Calculated properties

Q: What does LDA give for Ag$_{3}$In$_{2}$Sn$_{2}$ in No. 107 (biaxially strained by +2% in the (001) plane, cell otherwise fixed)?
A: The density of states within about 0.2 eV of the Fermi level is 0.330 states/eV per atom.

Q: What does mBEEF give for Sc2MnCo3 in P-3m1?
A: The density of states within about 0.2 eV of the Fermi level is 0.485 states/eV per atom, the spin polarisation near the Fermi level is -7.69 % and the largest spin moment on one atom is 3.474 μB.

Q: What does r2SCAN give for In5N2Sb3 in Imm2 (-1.6% uniaxial strain along [010])?
A: The density of states within about 0.2 eV of the Fermi level is 0.218 states/eV per atom, the energy relative to the unstrained cell is 1.514 meV/atom and the uniaxial stress, positive in tension is -0.919 GPa.

Q: What does MS-B86bl give for MgZrPdIn in F-43m?
A: The density of states within about 0.2 eV of the Fermi level is 0.424 states/eV per atom and the mean Fermi velocity is 5.456 10⁵ m/s.

Task: estimate the vdW-DF2 result for Rh$_{2}$Au in No. 164.
Answer: density of states within about 0.2 eV of the Fermi level 1.328 states/eV per atom and mean Fermi velocity 3.540 10⁵ m/s

Q: What does WC give for Pd$_{5}$Ag$_{4}$ in No. 139?
A: The density of states within about 0.2 eV of the Fermi level is 0.562 states/eV per atom.

Q: What does PBEsol give for TaRu in No. 123?
A: The density of states within about 0.2 eV of the Fermi level is 0.985 states/eV per atom and the mean Fermi velocity is 4.909 10⁵ m/s.

Q: What does PBEsol give for TiMoCu$_{4}$Ag$_{2}$ in No. 115?
A: The density of states within about 0.2 eV of the Fermi level is 1.255 states/eV per atom, the spin polarisation near the Fermi level is 2.84 % and the largest spin moment on one atom is 1.211 μB.

Task: estimate the BLYP result for Cd3SSeTe in Imm2.
Answer: density of states within about 0.2 eV of the Fermi level 0.185 states/eV per atom

Task: estimate the mBEEF result for W2Si3C5 in Imm2 (-3% uniaxial strain along [010]).
Answer: density of states within about 0.2 eV of the Fermi level 0.361 states/eV per atom

Q: What does WC give for TiZr3Pt4 in Pmmm?
A: The density of states within about 0.2 eV of the Fermi level is 1.006 states/eV per atom.

Q: What does HSE12s+SOC give for Hf$_{3}$Zr$_{3}$PtNi in No. 146?
A: The density of states within about 0.2 eV of the Fermi level is 0.886 states/eV per atom.